Simulation summary

Task: estimate the AM05 result for Ag3NaCl3Br (space group #123).
Answer: formation energy -0.7 eV per atom

Q: What does r2SCAN+D3(BJ) give for TlNa3I4 (space group #65)?
A: The formation energy is -1.5 eV per atom.

Q: What does PBEsol give for Li3K3P2 (space group #166)?
A: The formation energy is -0.4 eV per atom.

Q: What does r2SCAN give for GeCd2Zn3O6 (space group #146)?
A: The formation energy is -1.4 eV per atom.

Q: What does WC give for Ir4Sb4Se3S (space group R3) (remark: doubtful: it includes the strain energy of another functional's geometry)?
A: The formation energy is -0.5 eV per atom.

Q: What does r2SCAN give for Al3Ca4LiN6 (space group #229)?
A: The formation energy is -0.6 eV per atom.

Q: What does r2SCAN give for titanium triselenide (TiSe3) (space group #11) (remark: doubtful: it includes the strain energy of another functional's geometry)?
A: The formation energy is -0.9 eV per atom.

Task: estimate the SG4 result for Al5RhRu4 (space group #83).
Answer: formation energy -0.7 eV per atom

Task: estimate the rSCAN result for Hg4Mg2SeS5 (space group #8) (remark: doubtful: it includes the strain energy of another functional's geometry).
Answer: formation energy -0.7 eV per atom

Task: estimate the r2SCAN+D3(BJ)+SOC result for ZnBeGe2N4 (space group #82).
Answer: formation energy -0.6 eV per atom

Task: estimate the PET-OMat-S (machine-learned potential) result for Zr2Co2Ni (space group Immm).
Answer: formation energy -0.3 eV per atom

Task: estimate the AM05 result for Ru3Mn3NbTa2Ti3 (space group #35) (remark: doubtful: it includes the strain energy of another functional's geometry).
Answer: formation energy -0.5 eV per atom

Task: estimate the LDA result for WMo3N4 (space group #187) (remark: doubtful: it includes the strain energy of another functional's geometry).
Answer: formation energy -0.7 eV per atom

Q: What does SevenNet-l3i5 (machine-learned potential) give for AgCd3Ba2 (space group #166)?
A: The formation energy is -0.2 eV per atom.

Task: estimate the PBEsol result for PtPdEuCaGe6 (space group #38).
Answer: formation energy -0.6 eV per atom

Task: estimate the HSE06 result for kesterite CZGeS (space group #82).
Answer: formation energy -0.6 eV per atom

Q: What does LDA give for Tl4O4ClFI2 (space group Fmm2) (remark: doubtful: it includes the strain energy of another functional's geometry)?
A: The formation energy is -1.0 eV per atom.

Q: What does HSE06 give for Y6P3Te2S (space group #12)?
A: The formation energy is -1.9 eV per atom.

Q: What does r2SCAN-L give for ZnBeS2 (space group #122)?
A: The formation energy is -1.1 eV per atom.

Q: What does MS1 give for Be4NaSb3 (space group #166)?
A: The formation energy is 0.1 eV per atom.

Q: What does HSE06 give for La4BiAsSb2 (space group P2/m)?
A: The formation energy is -1.5 eV per atom.

Task: estimate the rev-vdW-DF2 result for InZn2Rh3 (space group #123) (remark: doubtful: it includes the strain energy of another functional's geometry).
Answer: formation energy -0.4 eV per atom

Q: What does PBEsol give for CuV (space group #221)?
A: The formation energy is 0.3 eV per atom.

Task: estimate the HSE06 result for Nb3HfCN3 (space group #38) (remark: doubtful: it includes the strain energy of another functional's geometry).
Answer: formation energy -1.2 eV per atom